DFT results

GGA-PBEsol predicts that Sn₃Si₅ in P4̄3m (-2.4% strain applied along the [111] axis) has a lowest optical phonon at the zone centre (negative if imaginary) of 61.78 cm⁻¹.
GGA-PBEsol gives HfVN2 in P4/mmm a density of states within about 0.2 eV of the Fermi level of 0.727 states/eV per atom and a mean Fermi velocity of 4.278 10⁵ m/s.
rev-vdW-DF2 predicts that Ga4B2N3P3 in P3m1 (at 1.5 GPa) has a change in volume of -1.840 %.
DFT-LDA predicts that NaNbO3 in Pna21 (+3% biaxial strain in the (001) plane, other dimensions held) (remark: doubtful) has a mean distance to the nearest neighbour of 1.979 Å, a shortest distance from Nb to its first shell of neighbours of 1.860 Å and a longest distance from Nb to its first shell of neighbours of 2.117 Å.
MACE-MPA-0 (machine-learned potential) predicts that Zr₅C₂As₃ in R3̄m has an elastic constant C44 of 114.9 GPa, a Poisson's ratio (Hill average) of 0.261, a longitudinal speed of sound in a polycrystal of 6.234 km/s, a transverse speed of sound in a polycrystal of 3.545 km/s and an elastic Debye temperature of 454.8 K.
GGA-PBE predicts that Ga₄ZnCdO₈ in F4̄3m (+2.4% strain along the [110] axis, no transverse cell relaxation) has a theoretical band gap of 1.88 eV.
GGA-PBE predicts that Cr₃MoO₈ in Cmmm (under 6 GPa) has a volume of 10.0 Å³/atom.
GGA-PBE predicts that Sn₂Ge₅Si in P3m1 (remark: doubtful: it includes the strain energy of another functional's geometry) has a formation energy of 0.09 eV/atom.